DFT results

* amorphous InGaZnO_x (In/Ga/Zn molar ratio 3/1/1), In atom (bonded to 6 O; 2.68 Å from the defect) at interstitial H (charge -1; as H on metal; nearest metals In at 1.8 Å, In at 2.3 Å, In at 2.7 Å, In at 3.0 Å and Ga at 3.2 Å): r2SCAN (remark: not checked against measurements; a learned potential made the glass; usually not the lowest form at this charge; without the cell's charged background, about 0.2 eV higher per unit of positive charge; with the core hole its sign may differ) In 1s binding energy shift in the initial-state approximation, relative to the In mean in the pristine film -0.32 eV, initial-state chemical shift of the In 1s XPS binding energy from the same atom's defect-free value 0.11 eV
* non-crystalline In-Zn oxide of metal composition In:Zn = 5:1, In atom (bonded to 5 O; 3.90 Å from the defect) at interstitial H (charge +1; as a hydroxyl; nearest metals In at 2.5 Å, In at 2.6 Å, In at 2.7 Å, In at 2.8 Å and In at 3.2 Å): r2SCAN (remark: not checked against measurements; a learned potential made the glass; without the cell's charged background, about 0.2 eV higher per unit of positive charge; with the core hole its sign may differ) In 1s binding energy shift in the initial-state approximation, relative to the In mean in the pristine film -0.29 eV, initial-state chemical shift of the In 1s XPS binding energy from the same atom's defect-free value -0.08 eV